{"compound": "Al4AsP3", "space_group": "P-43m", "method": "PET-MAD-S 1.6 (machine-learned potential)", "B_0 [GPa]": 76}